Simulation summary

| Formula | Space group | Theory | Remark | ΔE_f [eV per atom] |
|---|---|---|---|---|
| NaAgCdSiO4 | I-4 | SevenNet-l3i5 (machine-learned potential) | - | -1.66 |
| Cu2GeSeTe2 | Cmc21 | DFT (LDA) | doubtful: it includes the strain energy of another functional's geometry | -0.06 |